With r2SCAN on HSE06 geometries, we obtain for the Mn–Ca complex (Mn_{Ga}–Ca_{Ga}) in wurtzite gallium nitride in P6_3mc (charge 0, spin 3/2, about Cs symmetry, nucleus: Mn with 4 N at 1.77 to 1.93 Å, part of the defect and with the most spin) (remark: not checked against measurements) a manganese-55 quadrupolar coupling constant of 65.3 MHz.